Task: estimate the DFT (r2SCAN) result for MgLaAu4Zn2 (space group R-3m).
Answer: average volume per atom 19.5 Å³/atom

Task: estimate the DFT (r2SCAN) result for Ti₄NiAg (space group P4/mmm).
Answer: average volume per atom 15.8 Å³/atom

Q: What does SevenNet-l3i5 (machine-learned potential) give for Li₃AgO₄ (space group Pmmm)?
A: The average volume per atom is 12.6 Å³/atom.

Q: What does r2SCAN+rVV10 give for RaTe (space group Fm-3m)?
A: The average volume per atom is 46.9 Å³/atom.